Computed values

Compound & Symmetry & System & Functional & Remark & Result \\
\hline
Cs$_2$AgH$_2$I$_2$F$_3$ & C2, monoclinic & (110)-oriented surface & r2SCAN+rVV10 & - & surface energy γ 0.19 J m-2 \\
Pt$_2$Ti$_4$N$_3$ & P-3m1, trigonal & - & DFT (r2SCAN) & - & formation enthalpy -1.53 eV per atom \\
Hf$_3$Pt$_2$CuInGe$_2$ & P3m1, trigonal & (10-11)-oriented surface & DFT (r2SCAN) & may be polar & surface energy γ 1.77 J m-2 \\
Pr2Ti2O5S2 & I4/mmm & - & DFT (r2SCAN) & - & formation enthalpy -3.14 eV per atom \\
Ni$_5$AlGe & P4/mmm, tetragonal & (101)-oriented surface & DFT (r2SCAN) & - & surface energy γ 2.09 J m-2 \\
SrIrGa$_4$ & Pmma, orthorhombic & - & DFT (r2SCAN) & - & formation enthalpy -0.53 eV per atom \\
Rh$_6$Pd$_2$Zn$_6$Te & P-4m2, tetragonal & (001)-oriented surface & the study of a molecule's splitting in DFT (r2SCAN, on a path from the gas that only a learned potential relaxed) & on (001) & H$_2$ dissociation barrier starting from the gas-phase molecule at the r2SCAN level 0 eV \\
BaYS2 & R-3m & - & DFT (r2SCAN) & - & formation enthalpy -2.33 eV per atom \\
Zr$_2$NiGe$_2$PS & P4/nmm, tetragonal & - & DFT (r2SCAN) & - & formation enthalpy -1.08 eV per atom \\
Ba$_2$Sb & I4/mmm, tetragonal & (101)-oriented surface & DFT (PBEsol) & - & surface energy γ 0.45 J m-2 \\
Zr5Tl4C4 & P-3m1 & - & DFT (r2SCAN) & - & atomic volume 18.5 Å³/atom \\
LiBiZnO$_2$(SO$_4$) & Pnma, orthorhombic & (001)-oriented surface & DFT (PBEsol) & - & surface energy γ 0.49 J m-2 \\